DFT results

[ωB97M-V/SMD//B3LYP-D4 with no outer waters] [Ca(HSO₄)(H₂O)₇]+ in aqueous media, square antiprismatic, singlet, ligand bound by 1 sulfuryl O, protonated at sulfuryl O; ligand, in any protonation state: sulfate: Wiberg bond order from Ca to the ligand's sulfuryl O = 0.07, lowest Wiberg bond order from Ca to water = 0.04, highest Wiberg bond order from Ca to water = 0.06